{"compound": "amorphous InGaZnO4 (a-InGaZnO4)", "system": "In atom (neighbours O at 2.08, 2.09, 2.14, 2.25, 2.30 and 2.47 Å; nearest metal Zn at 3.19 Å; 5.2 Å from the defect) at an O vacancy (charge +1; the missing O was bonded to 2 In, 1 Ga and 1 Zn; nearest metals Ga at 1.7 Å, In at 2.4 Å, Zn at 2.6 Å, In at 2.8 Å and Zn at 3.2 Å)", "method": "HSE06 on r2SCAN geometries", "remark": "a learned potential made the glass; this form is never the stable one in HSE06", "l = 0 component of the spin population in the atom's PAW augmentation sphere [electrons]": 0.002, "p-orbital spin population in the atom's PAW sphere [electrons]": 0.001, "d-projected spin population within the atomic PAW sphere [electrons]": 0.000}